Calculated properties

amorphous HfO2 with 6.7 OH per nm², carrying the product of O-H* + RuO4 → O-RuO3(OH)*, reaction RuO3(OH)* + H2 → (RuO3(OH)·H2)* (with its H-H bond parted), surface cell area 1.19 nm², p = 10 Pa / transition-state theory on HSE06-D3(BJ)//r2SCAN+rVV10 (remark: not checked against measurements; one patch of a glass that a learned potential made) / base-10 logarithm of the per-site net rate in s⁻¹ at 150 °C, assuming no competing reactions: 3.0 / base-10 logarithm of the per-site net rate in s⁻¹ at 250 °C, assuming no competing reactions: 3.0 / base-10 logarithm of the per-site net rate in s⁻¹ at 350 °C, assuming no competing reactions: 3.0 / base-10 logarithm of the per-site net rate in s⁻¹ at 450 °C, assuming no competing reactions: 3.1
amorphous SiO₂ surface bearing 4.1 OH groups per nm², reaction O-H* + HfCp2Cl2 → O-Hf(C5H5)2Cl* + HCl (HfCp2Cl2 = dichlorobis(cyclopentadienyl)hafnium) at a full inhibitor layer of bis(dimethylamino)dimethylsilane (bound by SiMe2(NMe2)2 + H* → SiC4H12N* + C2H7N; 2.1 per nm²), surface cell area 1.45 nm², p = 10 Pa / transition-state theory on optB88-vdW//r2SCAN+rVV10 (remark: not checked against measurements; an unconfirmed saddle; one patch of a glass that a learned potential made; the slab has a lower form; with estimated vibrations) / base-10 logarithm of the per-site net rate in s⁻¹ at 150 °C, assuming no competing reactions: -11.2 / base-10 logarithm of the per-site net rate in s⁻¹ at 250 °C, assuming no competing reactions: -9.7 / base-10 logarithm of the per-site net rate in s⁻¹ at 350 °C, assuming no competing reactions: -8.6
amorphous Si₃N₄ with 4.3 NH₂ and 4.3 NH per 100 Å² of surface, reaction [C6H4N3]* + MoO2Cl2 → Cl* + [C6H4N3]MoO2Cl at a full inhibitor layer of benzotriazole (bound by benzotriazole + NH2* → C6H4N3* + NH3; 3.4 per nm²), less one molecule per cell,, surface cell area 1.16 nm², p = 10 Pa / transition-state theory on rev-vdW-DF2//r2SCAN+rVV10 (remark: not checked against measurements; from a constrained structure, not a true saddle; its edge-sharing tetrahedra may be unusually reactive; one patch of a glass that a learned potential made; the slab has a lower form; with estimated vibrations) / base-10 logarithm of the per-site net rate in s⁻¹ at 250 °C, assuming no competing reactions: -2.6 / base-10 logarithm of the per-site net rate in s⁻¹ at 400 °C, assuming no competing reactions: -2.1 / base-10 logarithm of the per-site net rate in s⁻¹ at 550 °C, assuming no competing reactions: -1.7
clean TiN(100), reaction nPrCOOH → C4H7O2* + H* (by O-H scission, with the H going to the surface's N; nPrCOOH = butanoic acid), surface cell area 1.16 nm², p = 10 Pa / transition-state theory on r2SCAN+rVV10 (remark: this method missed its lab check on sticking probabilities; the product can fall back, so it assumes a further step that takes 1 s; the saddle may be that of another motion) / base-10 logarithm of the per-site net rate in s⁻¹ at 150 °C, assuming no competing reactions: 4.4 / base-10 logarithm of the per-site net rate in s⁻¹ at 250 °C, assuming no competing reactions: 4.0 / base-10 logarithm of the per-site net rate in s⁻¹ at 350 °C, assuming no competing reactions: 1.4 / base-10 logarithm of the per-site net rate in s⁻¹ at 450 °C, assuming no competing reactions: -0.7
bare molybdenum(110), reaction Mo(NMe2)4 → C8H23MoN4* + H* (by C-H scission; Mo(NMe2)4 = tetrakis(dimethylamido)molybdenum), surface cell area 1.12 nm², p = 10 Pa / transition-state theory on optB88-vdW//r2SCAN+rVV10 (remark: r2SCAN+rVV10 missed its lab check on sticking probabilities; other bonds change too; the adsorbed molecule has a nearly broken bond; with estimated vibrations) / base-10 logarithm of the per-site net rate in s⁻¹ at 150 °C, assuming no competing reactions: 4.2 / base-10 logarithm of the per-site net rate in s⁻¹ at 250 °C, assuming no competing reactions: 4.1 / base-10 logarithm of the per-site net rate in s⁻¹ at 350 °C, assuming no competing reactions: 4.1 / base-10 logarithm of the per-site net rate in s⁻¹ at 450 °C, assuming no competing reactions: 4.1
bare tungsten(110), reaction Si2Cl6 → Si2Cl5* + Cl* at a full inhibitor layer of butanethiol (bound by BuSH → C4H9* + S* + ½ H2; 2.7 per nm²), surface cell area 1.48 nm², p = 10 Pa / transition-state theory on optB88-vdW//r2SCAN+rVV10 (remark: not checked against measurements; an unconfirmed saddle; the product can fall back, so it assumes a further step that takes 1 s; with estimated vibrations) / base-10 logarithm of the per-site net rate in s⁻¹ at 250 °C, assuming no competing reactions: -9.1 / base-10 logarithm of the per-site net rate in s⁻¹ at 400 °C, assuming no competing reactions: -10.1 / base-10 logarithm of the per-site net rate in s⁻¹ at 550 °C, assuming no competing reactions: -10.8
bare copper(100), reaction MoF6 → MoF5* + F*, surface cell area 1.01 nm², p = 10 Pa / transition-state theory on rev-vdW-DF2//r2SCAN+rVV10 (remark: this method missed its lab check on sticking probabilities; the product can fall back, so it assumes a further step that takes 1 s) / base-10 logarithm of the per-site net rate in s⁻¹ at 150 °C, assuming no competing reactions: -9.0 / base-10 logarithm of the per-site net rate in s⁻¹ at 250 °C, assuming no competing reactions: -8.2 / base-10 logarithm of the per-site net rate in s⁻¹ at 350 °C, assuming no competing reactions: -8.6 / base-10 logarithm of the per-site net rate in s⁻¹ at 450 °C, assuming no competing reactions: -8.9
bare ruthenium(0001), reaction Ru(chd)(CO)3 → C9H7O3Ru* + H* (by C-H scission; Ru(chd)(CO)3 = tricarbonyl(1,3-cyclohexadiene)ruthenium) at a full inhibitor layer of ethanol (bound by EtOH → C2H5O* + ½ H2; 5.7 per nm²), less one molecule per cell,, surface cell area 1.57 nm², p = 10 Pa / transition-state theory on optB88-vdW//r2SCAN+rVV10 (remark: not checked against measurements; an unconfirmed saddle; assumes that the H is carried off; the inhibitors move aside, over an unknown barrier; with estimated vibrations) / base-10 logarithm of the per-site net rate in s⁻¹ at 150 °C, assuming no competing reactions: -7.2 / base-10 logarithm of the per-site net rate in s⁻¹ at 250 °C, assuming no competing reactions: -6.6 / base-10 logarithm of the per-site net rate in s⁻¹ at 350 °C, assuming no competing reactions: -6.2
amorphous Al₂O₃ surface bearing 7.2 OH groups per nm², reaction O-H* + Ru(EtCp)(dmpd) → O-Ru(EtCp)* + Hdmpd (Ru(EtCp)(dmpd) = (2,4-dimethylpentadienyl)(ethylcyclopentadienyl)ruthenium), surface cell area 1.11 nm², p = 10 Pa / transition-state theory on ωB97M-V//r2SCAN+rVV10 (remark: r2SCAN+rVV10 missed its lab check on sticking probabilities; crowded by its periodic images; one patch of a glass that a learned potential made; the slab has a lower form) / base-10 logarithm of the per-site net rate in s⁻¹ at 150 °C, assuming no competing reactions: -4.5 / base-10 logarithm of the per-site net rate in s⁻¹ at 250 °C, assuming no competing reactions: -3.7 / base-10 logarithm of the per-site net rate in s⁻¹ at 350 °C, assuming no competing reactions: -3.5 / base-10 logarithm of the per-site net rate in s⁻¹ at 450 °C, assuming no competing reactions: -3.4